DFT results

InNaK2F6 (space group #225) by HSE06 => heat of formation -2.84 eV/atom
BiBaSb (space group #11) by r2SCAN+rVV10 => heat of formation -0.86 eV/atom
ordered Ga0.2Al0.8N (space group #156) by r²SCAN => heat of formation -1.42 eV/atom
Ca2ZnSi3N6 (space group P1) by PBE => heat of formation -1.05 eV/atom
LuIr2Be2 (space group I4/mmm) by PBEsol => heat of formation -0.51 eV/atom
WTiNa2O6 (space group #14) by r²SCAN => heat of formation -2.62 eV/atom
Li3PH2 (space group P4mm) by r2SCAN+rVV10 => heat of formation -0.49 eV/atom
Ag3Na2RbAs2 (space group #166) by r2SCAN+rVV10 => heat of formation -0.38 eV/atom
ZnNb6Te (space group #200) by r²SCAN => heat of formation -0.13 eV/atom
Na3PO2S2 (space group C2) by r2SCAN+rVV10 => heat of formation -1.69 eV/atom
NiW3P4 (space group #160) by r²SCAN => heat of formation -0.33 eV/atom
IrLa2Ge2 (space group #12) by r²SCAN => heat of formation -0.89 eV/atom
Tl6SeCl4 (space group #128) by r2SCAN+rVV10 => heat of formation -0.99 eV/atom
Li2ZnGeTe4 (space group I-4) by r2SCAN+rVV10 => heat of formation -0.59 eV/atom
MoSiN2S (space group P3m1) by r²SCAN => heat of formation -0.99 eV/atom
Mo7Mn (space group Im-3m) by r²SCAN => heat of formation 0.05 eV/atom
CuPt-ordered InAlP2 (space group R3m) by r2SCAN+rVV10 => heat of formation -0.51 eV/atom
AlYSi2 (space group #164) by PBEsol => heat of formation -0.50 eV/atom
CsLiMgAs (space group P-3m1) by r²SCAN => heat of formation -0.53 eV/atom
BeNa24Te7F12 (space group #38) by r²SCAN => heat of formation -2.13 eV/atom
TaO5As (space group #9) by r²SCAN => heat of formation -2.21 eV/atom
Rh2Ca3Ge3 (space group #63) by PBEsol => heat of formation -0.75 eV/atom
HgPSe2S (space group #2) by rev-vdW-DF2 => heat of formation -0.13 eV/atom
LiLaW2O8 (space group P1) by r²SCAN => heat of formation -2.73 eV/atom